Computed values

CCSD(T)//ωB97X-D3(BJ) run on dissociative (e,2e) ionization of gas-phase IrCl(CO) to CO⁺ and neutral IrCl (remark: not checked against measurements) finished: thermodynamic threshold energy at 0 K = 16.54 eV
B2GP-PLYP-D3(BJ)//ωB97X-D3(BJ) run on electron-induced dipolar dissociation of gaseous WOCl4(OH2) into O⁻ and WCl4(OH2)⁺ (remark: not checked against measurements) finished: thermodynamic threshold energy at 0 K = 12.50 eV